According to EAM (force field), orthorhombic Pd3PtTa4 [Fmm2, #42] (remark: doubtful: it relaxed to a cell whose proportions differ from the given one's by over 8%; without LO-TO splitting) has a highest-frequency Γ mode without LO–TO splitting of 202 cm⁻¹.